Computed values

| crystal | symmetry | method | result |
|---|---|---|---|
| Na2AuP | Cmcm | r²SCAN | bulk modulus B$_{0}$ 36 GPa |
| Co-Ni compound Co$_{3}$Ni$_{7}$ | C2/m | r2SCAN, at 300 K with vibrations | r2SCAN volume at 300 K including vibrational effects 10.71 Å³/atom |
| nickel manganese fluoride NiMnF$_{6}$ | R-3 | r2SCAN+U, quasi-harmonic to first order | average linear thermal expansion coefficient at 300 K (r2SCAN+U) 19.7 ppm/°C; r2SCAN+U Grüneisen parameter γ at 300 K 0.68; αK_T at 300 K from r²SCAN+U 1.93 MPa/K; thermal expansion coefficient along the a axis at 300 K (r2SCAN+U) 27.4 ppm/°C; r2SCAN+U linear CTE along b at 300 K 27.4 ppm/°C; α$_{c}$ (300 K, r²SCAN+U) 4.3 ppm/°C |
| cesium hafnium fluoride Cs$_{2}$HfF$_{6}$ | P-3m1 | r2SCAN0 | optical permittivity ε$_{opt}$ 2.14; lowest Γ-point optical vibrational wavenumber 56 1/cm; highest phonon frequency at Γ with the non-analytical term correction 595 1/cm |